Calculated properties

PBEsol run on N at the Σ11 (113)[1-10] symmetric tilt grain boundary in bcc Mo, Γ = 1/0.99 atoms/nm² (remark: the same calculation in r2SCAN missed its lab check) finished: minimum segregation energy over all sites, relative to an interstitial site in bulk Mo (negative if bound) = -2.49 eV